DFT results

* CH<sub>3</sub>CH<sub>2</sub>I on Cp-precovered Ru(0001) (1.9 Cp/nm²), A = 1.59 nm²: RPBE//rev-vdW-DF2 (remark: the same calculation in rev-vdW-DF2 missed its lab check on clean surfaces) adsorption energy, with more negative values meaning stronger binding -0.10 eV